Calculations on Ti on La's site in amorphous La2O3 (mean over sites) with DFT-HSE06 (remark: this method failed its lab check; a learned potential made the glass) yield an E(+1/0) - E<sub>VBM</sub> of 3.61 eV, an E<sub>CBM</sub> - E(+1/0) of 1.15 eV, an E(0/-1) - E<sub>VBM</sub> of 4.15 eV and an E<sub>CBM</sub> - E(0/-1) of 0.61 eV.
Calculations on oxygen-site sulfur in O-In-Ga-Zn glass (14.3 at.% In, 14.3 at.% Ga and 14.3 at.% Zn, balance O) (mean across sites) with DFT-HSE06 (remark: this method failed its lab check; a learned potential made the glass; only 1 of 6 sites gave a value) yield an E(0/-1) - E<sub>VBM</sub> of 3.73 eV and an E<sub>CBM</sub> - E(0/-1) of -0.94 eV.